Simulation summary

Crystal	Space group	System	Functional	Remark	E_vac − E_VBM [eV]
Mg3 O4 V1(010)	Cmmm, #65	MgVO2 termination above Mg2O2, from the bulk band edges	r2SCAN+U	-	2.29
Al3 In1 Sb4(100)	P-43m, #215	Al (out of InAl) termination above 2 Sb, from the bulk band edges	r2SCAN+rVV10	-	5.35
C15H16AgN3O3S(110)	P-1, #2	2 H (out of C2H5S) termination above half a layer of C, C2H3S (out of C2H5S) and C3H, from the bulk band edges	r2SCAN+rVV10	-	5.15
YScO3	P63/mmc	(10-10) surface, ending in ScO2 over Y2O2, from the bulk band edges	r2SCAN	-	5.77
In1 O6 Sr2 Ta1(11-1)	C2/m, #12	O termination above InTaO2, from the bulk band edges	HSE06	-	6.85
C4 N4 Pt1 Zn1(111)	P42/mcm, #132	half a layer of Pt termination above ZnCN, from the bulk band edges	r2SCAN	-	7.91
O7 Si2 Y2(010)	P21/m, #11	half a layer of Y termination above 2 O, from the bulk band edges	r2SCAN	-	4.79
Co2 F8 Mg1 Sr1(011)	P2/m, #10	half a layer of MgF2 termination above F, from the bulk band edges	r2SCAN+U	-	6.80
H7 Mg3 Mn1(10-10)	P63/mmc, #194	Mg2H3 termination above 4 H, from the bulk band edges	HSE06	-	4.36
Y5Ir2O12	C2/m	(11-2) surface, ending in O over IrO4, from the bulk band edges	r2SCAN	-	4.69
Cu1 K1 O2(110)	Cmcm, #63	K termination above 2 O, from the bulk band edges	HSE06	-	5.01
La2 S5 Sn1(010)	Pbam, #55	S termination above La, from the bulk band edges	HSE06	-	4.58
BaLa2Cr2TiO9	Cmmm	(111) surface, ending in O (out of LaCrO) over half a plane of O, BaTi (out of BaTiO) and 2 O, from the bulk band edges	r2SCAN+U	-	4.53
B4 C1(001)	Cm, #8	2 B termination above BC, from the bulk band edges	HSE06	-	6.26
As2 Ga1 Li1 O7(001)	C2, #5	half a layer of LiGa termination above O, from the bulk band edges	r2SCAN	-	8.82
Cu3 P1 Se4(001)	I-42m, #121	half a layer of Cu termination above 2 Se, from the bulk band edges	r2SCAN	-	4.59
gunningite (ZnSO4·H2O)	-	(010) face, half a layer of Zn termination above 2 O, from the bulk band edges	HSE06	-	9.24
Hf2 Mg3 N6 Zr1(10-1)	C2/m, #12	Hf2 Mg3 N6 Zr1 termination above Hf2 Mg3 N6 Zr1, from the bulk band edges	r2SCAN	-	4.33
Cr1 O6 Y2(110)	C2/c, #15	O (out of 4 O) termination above O, Cr, O, 3 O (out of 4 O) and Y, from the bulk band edges	r2SCAN	-	8.17
elpasolite Rb2NaYF6(100)	Fm-3m, #225	half a layer of Rb2F2 termination above NaYF4, from the bulk band edges	r2SCAN	-	7.40
B1 Ba1 F1 O3 Zn1(11-22)	P-6, #174	O termination above O and BaZnBF, from the bulk band edges	HSE06	-	6.78
Ca3 Ir1 O6 Sr1(11-1)	C2, #5	Sr termination above CaO2, from the bulk band edges	r2SCAN	-	2.66
F4 K1 Sm1(101)	Pnma, #62	F termination above half a layer of F, K, half a layer of F and Sm, from the bulk band edges	r2SCAN	4f levels left out	8.22
Ga1 La1 O5 Ti1(110)	C2/c, #15	O termination above LaGaO, from the bulk band edges	HSE06	-	6.57
alpha-KHoW2O8(001)	-	O termination above O and O, from the bulk band edges	HSE06	4f levels left out	8.60
rock-salt CaO	Fm-3m	(110) surface, ending in half a plane of CaO over CaO, from the bulk band edges	HSE06	-	5.04
tetragonal CaTiO3(101)	-	half a layer of CaO termination above O, from the bulk band edges	HSE06	-	7.56
Gd(SO4)(OH)	P21/c	(10-2) surface, ending in O over O and H, from the bulk band edges	HSE06	-	8.75
F2 La2 Ni1 O3(110)	Cccm, #66	La termination above F, from the bulk band edges	HSE06	-	3.89
In2 S3 Si1(010)	P-1, #2	In termination above InS2, from the bulk band edges	r2SCAN+rVV10	-	4.77
orthorhombic Ru2Si3(100)	-	half a layer of Si termination above Si and 2 Ru, from the bulk band edges	r2SCAN	-	4.93
K1 O6 Se2 Y1(001)	Pnma, #62	2 O termination above Se and Y, from the bulk band edges	HSE06	-	7.00